CdTiBrCl5, 2D sheet / PBEsol (remark: doubtful: the cell and its end members may not have kept one structure) / mixing energy relative to isostructural CdTiCl6 and CdTiBr6 sheets -1.014 meV/atom